Ba2SiTe4 (P21/m) was studied in hybrid DFT (HSE06), where its calculated bandgap equals 1.8 eV. The (201) surface plane of Ba1 Ni1 O5 Y2 (P4/mbm, No. 127) (non-spin-polarized) was studied in DFT (r2SCAN), where its γ<sub>surf</sub> equals 1.6 J/m².